Calculated properties

Formula & Space group & Case & Theory & Result \\
\hline
monoclinic CuO & C2/c, no. 15 & temperature: 300 & Boltzmann equation in r2SCAN+U & mean width of the phonons, as a share of their frequency, in r2SCAN+U at 300 K 0.9 %; share of the lattice thermal conductivity that is tunnelling between modes at 300 K by the Boltzmann equation in r2SCAN+U 0.36 % \\
tetragonal perovskite VPbO$_{3}$ & - & temperature: 300 & Boltzmann equation in r2SCAN+U & mean width of the phonons, as a share of their frequency, in r2SCAN+U at 300 K 1.8 %; share of the lattice thermal conductivity that is tunnelling between modes at 300 K by the Boltzmann equation in r2SCAN+U 1.47 % \\
PtFeNaO$_{4}$ & P2/m, no. 10 & temperature: 300 & Boltzmann equation in r2SCAN+U & mean width of the phonons, as a share of their frequency, in r2SCAN+U at 300 K 2.3 %; share of the lattice thermal conductivity that is tunnelling between modes at 300 K by the Boltzmann equation in r2SCAN+U 1.77 % \\
MoGaO$_{3}$ & P6$_{3}$/mmc, no. 194 & temperature: 300 & Boltzmann equation in r2SCAN+U & mean width of the phonons, as a share of their frequency, in r2SCAN+U at 300 K 0.9 %; share of the lattice thermal conductivity that is tunnelling between modes at 300 K by the Boltzmann equation in r2SCAN+U 0.53 % \\
V6Si4O17 & P1 & temperature: 300 & Boltzmann equation in r2SCAN+U & mean width of the phonons, as a share of their frequency, in r2SCAN+U at 300 K 1.1 %; share of the lattice thermal conductivity that is tunnelling between modes at 300 K by the Boltzmann equation in r2SCAN+U 6.58 % \\
NpCuK$_{2}$O$_{6}$ & I4/m, no. 87 & temperature: 300 & Boltzmann equation in r2SCAN+U & mean width of the phonons, as a share of their frequency, in r2SCAN+U at 300 K 8.9 % \\
CoPbSiO$_{4}$ & P6$_{3}$, no. 173 & temperature: 300 & Boltzmann equation in r2SCAN+U & mean width of the phonons, as a share of their frequency, in r2SCAN+U at 300 K 4.4 %; share of the lattice thermal conductivity that is tunnelling between modes in r2SCAN+U at 300 K 38 % \\
Ag$_{2}$BiNi$_{2}$As$_{3}$O$_{12}$ & I4$_{1}$/acd, no. 142 & temperature: 300 & Boltzmann equation in r2SCAN+U & mean width of the phonons, as a share of their frequency, in r2SCAN+U at 300 K 3.2 %; share of the lattice thermal conductivity that is tunnelling between modes in r2SCAN+U at 300 K 37 % \\
Ni$_{3}$Mg$_{2}$O$_{6}$ & C2, no. 5 & temperature: 300 & Boltzmann equation in r2SCAN+U & mean width of the phonons, as a share of their frequency, in r2SCAN+U at 300 K 3.0 %; share of the lattice thermal conductivity that is tunnelling between modes in r2SCAN+U at 300 K 20 % \\
Mo$_{2}$Ga$_{3}$BiLu$_{2}$O$_{12}$ & I4$_{1}$/acd, no. 142 & temperature: 300 & Boltzmann equation in r2SCAN+U & mean width of the phonons, as a share of their frequency, in r2SCAN+U at 300 K 2.4 %; share of the lattice thermal conductivity that is tunnelling between modes at 300 K by the Boltzmann equation in r2SCAN+U 21.78 % \\
Co$_{5}$CaO$_{10}$ & C2/c, no. 15 & temperature: 300 & Boltzmann equation in r2SCAN+U & mean width of the phonons, as a share of their frequency, in r2SCAN+U at 300 K 0.6 % \\
MoSmO$_{3}$ & Pnma, no. 62 & temperature: 300 & Boltzmann equation in r2SCAN+U & mean width of the phonons, as a share of their frequency, in r2SCAN+U at 300 K 2.7 %; share of the lattice thermal conductivity that is tunnelling between modes at 300 K by the Boltzmann equation in r2SCAN+U 10.00 % \\